DFT results

Task: estimate the RPBE on rescaled r2SCAN geometries result for a free-standing 0.47 nm thick (100) film of Mo (Im-3m) (3 atomic layers) (remark: this method missed its lab check on elements' work functions).
Answer: work function 3.75 eV

Q: What does rev-vdW-DF2 give for ruthenium (0001) substrate carrying an adsorbed layer of atomic nitrogen (A = 1.02 nm²)?
A: The work function (13.8 per nm²) is 6.92 eV, the mean Bader charge per adsorbate (13.8 per nm²) is -0.66 e, the work function (15.7 per nm²) is 7.42 eV and the mean Bader charge per adsorbate (15.7 per nm²) is -0.62 e.

Q: What does rev-vdW-DF2 give for iridium (111) substrate carrying an adsorbed layer of atomic phosphorus (A = 1.03 nm²) (remark: the surface itself rearranges; at best metastable in rev-vdW-DF2)?
A: The work function (16.5 per nm²) is 4.67 eV and the mean Bader charge per adsorbate (16.5 per nm²) is 0.09 e.